crystal	case	method	remark	result
OH-terminated amorphous Al2O3 (7.2 OH nm⁻²)	trimethylaluminium adsorbed on a full inhibitor layer of bis(dimethylamino)dimethylsilane (bound by SiMe2(NMe2)2 + H* → SiC4H12N* + C2H7N; 1.8 per nm²), cell footprint 1.11 nm²	r2SCAN+rVV10	one patch of a glass that a learned potential made; the slab has a lower form	shortest distance from the molecule's Al to the surface's O 1.87 Å; vertical distance of the precursor's Al above the undisturbed layer's highest heavy atom -1.1 Å; total Bader charge of the adsorbed molecule 0.03 e
SiOCH model surface of methylated a-SiO2 (2.8 Si-CH3/nm², 1.4 OH/nm²)	hydridodimethylaluminium adsorbed, cell footprint 1.45 nm²	r2SCAN+rVV10	one patch of a glass that a learned potential made; the slab may have a lower form	shortest distance from the molecule's Al to the surface's O 2.02 Å; total Bader charge of the adsorbed molecule 0.06 e